compound & symmetry & system & functional & remark & result \\
\hline
4H-SiC(11$\bar{2}$0) surface covered with nitrided SiO$_{2}$ & - & interstitial H (charge -1; 2.4 Å into the amorphous SiO2 from the interface; nearest its centre are H at 0.0 Å, Si at 1.4 Å and Si at 2.2 Å) in a stack & PBEsol on HSE06 geometries & atoms' shifts narrowly missed their lab check; one small model of the interface & defect-induced O 1s BE shift in the initial-state approximation (one atom, 2.5 Å from the defect center) -0.38 eV; defect-induced O 1s BE shift in the initial-state approximation (one atom, 3.3 Å from the defect center) -0.12 eV; defect-induced Si 2p BE shift in the initial-state approximation (one atom, 3.4 Å from the defect center) -0.14 eV; initial-state Si 2p core-electron binding energy shift (ΔCEBE) induced by the defect on one atom lying 3.5 Å from its centre, the lower in value of 2 classes at that radius -0.52 eV; defect-induced ΔE$_{B}$(Si 2p) (initial state, one atom 3.5 Å from the defect center, higher of 2 distinct values there) -0.22 eV; defect-induced N 1s BE shift in the initial-state approximation (one atom, 3.5 Å from the defect center) -0.42 eV \\
ferroelectric orthorhombic hafnia & - & complex of Sr substituting for Hf and N substituting for O, defect charge +1, O site with CN = 3, C1 point symmetry & HSE06 at r²SCAN's lattice & the structure may be metastable in r2SCAN & average N–O bond length over 2 bonds to the defect N 1.445 Å \\
amorphous In-Ga-Zn-O (In:Ga:Zn = 1:4:1) & - & O atom (bonded to 2 Ga and 1 Zn; 3.22 Å from the defect) at interstitial H (charge +1; as a hydroxyl; nearest metals Zn at 2.4 Å, Ga at 2.5 Å, Ga at 2.5 Å, In at 2.7 Å and In at 2.8 Å) & HSE06 on r²SCAN geometries & such values missed their lab check; a learned potential made the glass & oxygen-17 quadrupolar coupling C_Q 5.76 MHz \\
Hf$_{0.5}$Zr$_{0.5}$O$_{2}$ (polar orthorhombic, No. 29) doped with Sr and Ta on 6.25% and 12.5% of the cation sites respectively & - & stress-free, Hf$_{13}$Zr$_{13}$Ta$_{4}$Sr$_{2}$O$_{64}$ SQS supercell, one configuration & r²SCAN+rVV10 & not checked against measurements & average ion-clamped dielectric constant ε$_{∞}$ 4.92 \\
solid Ni3(hfac)6 & - & type: molecular crystal, space group: P21/c, Z (primitive): 4, model: ordered (actual crystal disordered) & rev-vdW-DF2 & - & average Ni-O bond distance 2.039 Å; smallest intermolecular F–H separation 2.41 Å; smallest intermolecular F–C separation 3.02 Å; closest intermolecular F···F contact 2.75 Å; smallest intermolecular Ni–F separation 3.72 Å \\
hexagonal lanthana & P$\bar{3}$m1, no. 164 & complex of Sr substituting for La and Si substituting for La, charge 0, atom: O with 1 Si at 1.65 Å, 2 La at 2.62 to 2.63 Å and 1 Sr at 2.90 Å, 1.6 Å from the defect & r²SCAN & - & ground-state Bader charge of O -1.57 e; defect-induced change in the Bader charge on oxygen -0.21 e \\
zircon-type hafnium silicate & - & Ti substituting for Hf, charge -2, spin 1, about Cs symmetry, nucleus: O with 1 Si at 1.59 Å, 1 Hf at 2.00 Å and 1 Ti at 2.71 Å, 2.71 Å from the atom with the most spin & HSE & - & smallest-magnitude principal value of the ¹⁷O hyperfine tensor -13.8 MHz; principal component of A(¹⁷O) with the second-largest magnitude -13.9 MHz; ¹⁷O principal hyperfine coupling constant (largest in magnitude) -18.3 MHz; core-polarization contribution to the ¹⁷O isotropic hyperfine coupling constant 0.67 MHz \\
ZnSe (zinc selenide) & - & P substituting for Zn, q = +1 & HSE & from a small supercell, whose images affect the defect strongly; rough, as an atom is too loosely held to be harmonic & onsite force constant Φ$_{ii}$ of the phosphorus atom along any direction 6.7 eV/Å² \\